Calculated properties

crystal	symmetry	system	functional	remark	result
baddeleyite-type HfO₂	-	hydrogen-oxygen pair (Hᵢ–Oᵢ), charge 0, spin 1/2, about C1 symmetry, nucleus: H with 1 O at 0.97 Å and 1 Hf at 2.52 Å, part of the defect, 2.28 Å from the atom with the most spin	hybrid DFT (HSE06)	this charge is never the stable one	smallest-magnitude principal value of the ¹H hyperfine tensor 9.49 MHz; intermediate-magnitude principal value of the ¹H hyperfine tensor -22.5 MHz; strongest principal component of the ¹H hyperfine interaction -42.2 MHz
bare ruthenium(0001)	-	tetrakis(tert-butoxo)hafnium adsorbed on a full inhibitor layer of butanal (bound by butanal → C4H7O* + ½ H2; 3.8 per nm²), less one molecule per cell,, 1.57 nm² cell, gas at 10 Pa	transition-state theory on optB88-vdW//r2SCAN+rVV10	not checked against measurements; the inhibitors move aside, over an unknown barrier; with estimated vibrations	common logarithm of the fraction of sites occupied by the intact molecule at equilibrium at 250 °C, disregarding reactions -2.8
third transition state in the aqueous cleavage of the Ge-Ge bond of Ge(GeH3)(OH)2-GeH3 (a cluster model of germanium) by HF with HCl	-	3 further explicit waters, etchant at 1 mol/L, its parts already together, associative path; at this point: 2 H transfers	ωB97M-V/SMD//B3LYP-D4	-	IAO charge on the central Ge atom 1.39 e; IAO partial charge of the leaving germanium atom -0.27 e
ZrHfO₄	Pc	carbon-hydrogen pair (C_O–Hᵢ), polar orthorhombic phase, Hf and Zr in alternate (001) planes, charge -1, on the O site with 2 Hf at 2.12 to 2.24 Å and 2 Zr at 2.15 to 2.26 Å, atom: O with 2 Hf at 2.08 to 2.21 Å, 2 Zr at 2.19 to 2.33 Å and 1 C at 2.62 Å, 2.3 Å from the defect	PBEsol ΔSCF on r2SCAN geometries	such values missed their lab check	oxygen 1s core-electron binding energy minus its value at the same site in the defect-free lattice -0.38 eV; O 1s XPS chemical shift vs. the mean of all oxygen sites in the defect-free crystal -0.15 eV
transition state of the gas-phase ligand exchange RuCl4 + SiH3N(CH3)2 → Ru(N(CH3)2)Cl3 + SiH3Cl	-	singlet path	ωB97X-V	-	length of the breaking Ru–Cl bond 2.42 angstrom; MBO(Ru–Cl) for the breaking bond 0.60; length of the breaking Si–N bond 2.00 angstrom; MBO(Si–N) for the breaking bond 0.61; forming Ru–N bond length 1.99 angstrom; Mayer bond order (MBO) of the Ru–N bond being formed 0.75
bare copper(111)	-	reaction [C2H3O2]* + MoO2Cl2 → Cl* + [C2H3O2]MoO2Cl* at a full inhibitor layer of acetic acid (bound by AcOH → C2H3O2* + ½ H2; 6.7 per nm²), 1.48 nm² cell	rev-vdW-DF2//r2SCAN+rVV10	not checked against measurements	energy of the adsorbed products relative to the separated reactants -0.37 eV
2H-MoSe₂	-	interstitial ruthenium atom (Ruᵢ)	r2SCAN+rVV10 with HSE06 band edges	a lower state may be missing; less sure for a partly filled d or f shell	trap level Et − Ev (0/−1) 0.82 eV; trap depth Ec − Et (0/−1) 0.57 eV
the gas-phase dissociative ionization e⁻ + LaOBr → LaO⁺ + Br + 2 e⁻	-	-	PBE0-D3(BJ)//ωB97X-D3(BJ)	not checked against measurements	reaction threshold energy from thermochemistry at 0 K 9.58 eV
an N vacancy near the interface of SiO2 on Si3N4	-	5.0 Å into the amorphous Si3N4 from interface 2, at a site bonded to 3 Si, Fermi level at the VBM of amorphous Si3N4, against N2 molecules	DFT (r2SCAN)	one site in one model; not checked against measurements	formation energy of the +1 charge state 2.27 eV; formation energy of the 0 charge state 3.52 eV; formation energy of the -1 charge state 3.83 eV
otherwise H-passivated Si(110) surface	-	reaction SiH2Cl2(g) → SiHCl2* + H* (dissociative adsorption) at two bonded surface atoms (bare Si and bare Si), 1.25 nm² cell	HSE06-D3(BJ)//r2SCAN+rVV10 with a CCSD(T) cluster correction	r2SCAN+rVV10 missed its lab check on barriers	Ea (relative to the adsorbed state) 0.42 eV; ETS relative to separated reactants 0.02 eV; activation energy for the back reaction 2.50 eV; overall kinetic barrier (largest cumulative energy climb between any state and a later one) 0.42 eV
the aqueous cleavage of the Si-N bond of Si(OH)3-NHSiH3 (a cluster model of silicon nitride) by HCl	-	3 further explicit waters, etchant at 1 mol/L, its parts already together, an alternative to the lowest path found, direct path with no adduct	r2SCAN-D4/SMD//B3LYP-D4	this method missed its lab check; ωB97M-V's Si-N barriers are far below those from measured etch rates	ΔG‡(25 °C, largest rise from reactants or any earlier minimum) 52.9 kJ/mol
aqueous cleavage of the Zn-O bond of Zn(OH)(H2O)2-OIn(OH)2(H2O) (a cluster model of an oxide of In, Ga, Zn or Sn, such as IGZO or ITO) by oxalic acid	-	3 further explicit waters, etchant at 1 mol/L, an alternative to the lowest path found, a path on which the metal first binds the new group	ωB97M-V/SMD//B3LYP-D4	this method missed its lab check; the vibrations don't confirm a saddle; the metal has fewer neighbors than in many solids, so may react far more easily than its film; the metal may hold too few waters; ωB97M-V's barriers on metals are below measured ones; forms with a further bridge, which can be much lower, were left out	ΔG‡(25 °C, largest rise from reactants or any earlier minimum) 44.8 kJ/mol
pristine AlN(101̄0)	-	surface N atom (bonded to H and 3 Al; level with the adsorbate-free surface's top heavy atom) beside reacted H2O (split into OH (on Al) and H (on N)), coverage 1.08 per nm²	HSE06 ΔSCF on r2SCAN+rVV10 geometries	its lab check passed, but had no case like this; other products may be lower	N 1s binding energy (referenced to the vacuum level of the adsorbate-free surface, calibrated to one measured line) 402.25 eV; N 1s core-level shift with respect to the substrate line 1.13 eV
gaseous Nb(SH)2⁻	-	quintet, anion of: bis(sulfanyl)niobium	ωB97X-D3(BJ)	a ground state's spin is unsure	Nb–S distance (center to ligand) 2.460 angstrom; S-Nb-S bond angle 145 degrees
an As dangling bond (backed by two Ga and one Al) near the interface of Al2O3 on As-terminated GaAs(001)	-	1.0 Å into the GaAs from interface 2, the lower As-terminated (001) face of GaAs against Al2O3, total charge 0, reaction: As-H → bare As + H in a nearby bond	hybrid DFT (HSE06)	one path at one site in one model; the bonds that change differ from those named; the products have a lower arrangement; not checked against measurements	barrier height for the reverse reaction 0.51 eV; reaction energy 1.18 eV
a-InGaZnO (In:Ga:Zn = 1:2:1)	-	O atom (bonded to 1 In, 2 Ga and 1 Zn; 2.94 Å from the defect) at interstitial H (charge -1; as H on metal; nearest metals Ga at 1.6 Å, Ga at 2.4 Å, Ga at 2.7 Å, Ga at 2.8 Å and Zn at 3.4 Å)	DFT (r2SCAN)	not checked against measurements; a learned potential made the glass; usually not the lowest form at this charge; without the cell's charged background, about 0.2 eV higher per unit of positive charge; with the core hole its sign may differ	initial-state contribution to the O 1s binding energy shift from the average over O atoms in the defect-free film 0.38 eV; defect-induced initial-state shift in the O 1s binding energy of the same atom -0.12 eV
amorphous In-Ga oxide (In:Ga = 3:1)	-	In atom (bonded to 6 O; 2.91 Å from the defect) at interstitial H (charge +1; as a hydroxyl; nearest metals In at 2.5 Å, In at 2.6 Å, In at 2.8 Å, In at 2.9 Å and In at 2.9 Å)	LAK on r2SCAN geometries	such values missed their lab check, which had only other elements; a learned potential made the glass	indium-115 quadrupolar coupling C_Q 138 MHz
SiO₂/GaN structure with polar interfaces	-	N atom (bonded to 1 Si at 1.89 Å and 3 Ga at 1.92 to 2.06 Å; 3.0 Å from the defect's centre; 0.3 Å into the GaN from the interface at the N face (000-1) of GaN) at interstitial H (charge +1; 2.5 Å into the GaN from the interface at the N face (000-1) of GaN) in a stack	HSE06 ΔSCF	atoms' shifts narrowly missed their lab check; one small model of the interface	ΔEB(N 1s) with respect to the mean EB inside the GaN without the defect 1.26 eV
polar orthorhombic (Pca21) Hf0.5Zr0.5O2 with In on 3.12% of the cation sites and Ta on 3.12% of the cation sites	-	stress-free, one quasi-random Hf15Zr15InTaO64 cell, single domain, axis 1 the long one and 3 along the polarization as counted from fluorite	DFT (r2SCAN)	not checked against measurements	piezoelectric tensor component e33 -1.41 C/m²; piezoelectric tensor component e31 -2.10 C/m²; piezoelectric tensor component e32 -1.68 C/m²; piezoelectric tensor component e15 -0.33 C/m²; piezoelectric tensor component e24 0.66 C/m²
clean InP(110) slab	-	reaction Al(CH3)3(g) → Al(CH3)2* + CH3* (dissociative adsorption; Al(CH3)2 goes to the P atom and CH3 to the In atom) at two bonded surface atoms (bare In and bare P), 1.47 nm² cell	transition-state theory on rev-vdW-DF2//r2SCAN+rVV10	r2SCAN+rVV10 missed its lab check on barriers	log10 of the barrier-crossing rate in s⁻¹ per vacant site from the gas phase at 700 °C and 1 Torr 4.2; common logarithm of the rate coefficient in s⁻¹ for reaction from the adsorbed state at T = 400 °C 10.3; common logarithm of the rate coefficient in s⁻¹ for reaction from the adsorbed state at T = 550 °C 10.9; common logarithm of the rate coefficient in s⁻¹ for reaction from the adsorbed state at T = 700 °C 11.3
aqueous Si–H oxidation of Si(OH)₃-H with H₂O₂ as the oxidant	-	3 further explicit waters, etchant at 1 mol/L, multistep oxidation	ωB97M-V/C-PCM//B3LYP-D4	this method missed its lab check	ΔG‡(25 °C, largest rise from reactants or any earlier minimum) 129.9 kJ/mol; decadic logarithm of the Eyring–Polanyi rate per bond in s⁻¹ at 25 °C with etchant at 1 mol dm⁻³ -10.0
SiO₂(101) (α-cristobalite) with a surface hydroxyl density of 4.9 nm⁻² in the form of single silanols	-	etch step (*NH)2(*O)SiF + H2O(g) → (*NH)(*O)SiF(OH) + *NH2 (H2O breaking the Si-N back bond; NH in place of two of the site's O neighbours), 1.63 nm² cell	transition-state theory on RPBE//r2SCAN+rVV10	r2SCAN+rVV10 missed its lab check on barriers	log10 r (r in s⁻¹ per free site) from the gas phase at 1 Torr, 25 °C -17.2; log10 r (r in s⁻¹ per free site) from the gas phase at 1 Torr, 250 °C -9.1; log10 r (r in s⁻¹ per free site) from the gas phase at 1 Torr, 600 °C -4.7; log10 of the unimolecular rate constant in s⁻¹ at 25 °C, adsorbed state to transition state -10.9; log10 of the unimolecular rate constant in s⁻¹ at 250 °C, adsorbed state to transition state -1.1
gaseous W(NH2)2⁺	-	quartet, cation of: diamidotungsten	r2SCAN-D4//ωB97X-D3(BJ)	the doublet is spin-contaminated, so the true gap may differ much	doublet–quartet electronic energy gap (ED − EQ) 0.34 eV
polar orthorhombic (Pca21) HfO₂ with Sn on 6.25% of the cation sites	-	(111) film at -2% biaxial strain, one quasi-random Hf30Sn2O64 cell	DFT (PBEsol)	not checked against measurements	orientationally averaged static dielectric constant, clamped cell 20.9; out-of-plane static relative permittivity of the film, strain-clamped 22.3; average high-frequency dielectric constant ε∞ 5.15; static dielectric constant along the long a axis at fixed strain 18.7; constant-strain static dielectric constant, b-axis component 22.5; static dielectric tensor component ε33 at fixed strain, with 3 along the polar axis c 21.4